Computed values

cubic vanadium(III) nitride (space group Fm-3m), under [111] uniaxial tensile stress / DFT (r2SCAN) (remark: in r2SCAN the structure is unstable, or nearly so, even before it's strained) / stored elastic energy at 30% elongation 655.3 meV per atom / stored elastic energy at 32.5% elongation 760.4 meV per atom / stored elastic energy at 35% elongation 871.3 meV per atom / stored elastic energy at 37.5% elongation 987.5 meV per atom / stored elastic energy at 40% elongation 1108.4 meV per atom / stored elastic energy at 42.5% elongation 1232.8 meV per atom
shorted capacitor of polar (Pca21) Hf0.5Zr0.5O2 (001) on Ti-ended TiN(111) and under Mo(110), 8 cation planes thick, ordered alloy, rock-salt TiN and bcc Mo strained to fit the film, abrupt single-domain model, polarization counted from cubic fluorite, polarized toward the top interface, planes counted from the interface that the polarization points away from / r²SCAN+rVV10 (remark: not checked against measurements) / PDOS of cation plane 7 at the Fermi level 0.0089 per eV per cation / PDOS of cation plane 8 at the Fermi level 0.15 per eV per cation
α-quartz silicon(IV) oxide, Na–Ge complex (Na<sub>i</sub>–Ge<sub>Si</sub>), total magnetic moment 1 μB for q = 0 and 0 μB for q = -1, metastable configuration at q = -1 / DFT (r2SCAN) (remark: one charge is never the lowest (negative U)) / mass-weighted displacement ΔQ between charge states 0 and -1 3.15 amu^½ Å / max. atomic displacement, 0/-1 0.32 Å
Si diffusion into the stepped Mo(321) surface, 1.8 Si·nm⁻², most stable surface site → most stable 2.15–4.3 Å subsurface site / r²SCAN+rVV10 on rescaled rev-vdW-DF2 geometries (remark: not checked against measurements; a whole plane shifted sideways, so it may depend on the slab's size; a lower route may have been missed; the saddle leads to a state with a displaced host atom) / overall classical barrier height (ZPE excluded) 7.20 eV
CuAu-type As<sub>2</sub>GaIn, As on the Ga site, μ<sub>tot</sub>(q = +1) = 1 μB, μ<sub>tot</sub>(q = 0) = 0 μB / HISS (remark: such values missed their lab check) / spectral width of the emission at T = 0 K (h⁺ capture, initial q = 0) 0.11 eV
slab model of the monoclinic ZrO<sub>2</sub> (-111) surface (P21/c, free-standing, 6 cation layers), clean surface, co-doped with 1 Ta for Zr and 1 N for O per 44 Å² cell, placed in the outermost cation layer / r²SCAN on r²SCAN+rVV10 geometries (remark: not checked against measurements) / Ta solution energy with monoclinic TaON as source and monoclinic ZrO<sub>2</sub> as sink 0.072 eV per Ta / doping-induced change in the vacuum level difference (dopant-side surface minus opposite surface) -0.20 eV
S substituting for O near the interface of amorphous HfO<sub>2</sub> on single-layer MoS<sub>2</sub>, distance to interface 2 = 1.4 Å, in a-HfO<sub>2</sub>, Hf coordination number 3 / HSE06+D3(BJ) (remark: one site in one model; this method missed its lab check) / isotropic 33S hyperfine parameter at the most spin-polarized atom in charge state +3 48.9 MHz
Mo(NH<sub>2</sub>)(PF<sub>3</sub>)<sub>4</sub> adsorbed on the Mo/N-terminated (001) surface of β-Mo<sub>2</sub>N / rev-vdW-DF2 (remark: this method missed its lab check; some starts fell apart, so it may be short-lived) / formation energy referenced to solid Mo and gas-phase HF, PH<sub>3</sub>, NH<sub>3</sub> and H<sub>2</sub> -10.95 eV
bare Pt(111), Si atom (in C5H16NSi2; bonded to N and 2 C, and to Pt of the surface) of reacted SiMe3(NHSiMe3) (split into C5H16NSi2 (on Pt) and CH3 (on Pt)), coverage 0.94 per nm² / PBEsol ΔSCF on r²SCAN+rVV10 geometries (remark: its lab check passed, but had no case like this; other products may be lower) / Si 2p3/2 binding energy (referenced to the Fermi level, calibrated to one measured line) 100.07 eV
cubic diamond (carbon), Sn–O complex (Sn<sub>C</sub>–O<sub>C</sub>), charge -2, C1 but nearly Cs symmetry, local vibrational mode: the only one found about its light atoms, mainly a stretch of C-O / RPBE at r²SCAN's lattice / harmonic frequency ω 1625 cm-1
non-crystalline In–Ga–Zn oxide with [In]:[Ga]:[Zn] = 2:1:1, O atom (bonded to 2 In, 1 Ga and 1 Zn; 3.03 Å from the defect) at an O vacancy holding one H (charge -1; as H on metal; the missing O was bonded to 1 In, 1 Ga and 1 Zn; nearest metals Ga at 1.5 Å, In at 1.8 Å, Zn at 2.1 Å, In at 3.6 Å and In at 3.6 Å) / DFT (r2SCAN) (remark: such values missed their lab check; a learned potential made the glass; it may ionize in a larger cell; metals trap two of the electrons, and in HSE06 such forms are almost never as stable as charge +1) / ¹⁷O quadrupole coupling constant (C_Q) -0.59 MHz / η (EFG) 0.81
hexagonal titanium diboride (space group P6/mmm), AlB<sub>2</sub>-type, (0001)[1-100] shear, other stress components relaxed / DFT (PBEsol) (remark: the same calculation in r2SCAN missed its lab check) / ideal shear strength (ISS) taken as the first peak in true stress 48.4 GPa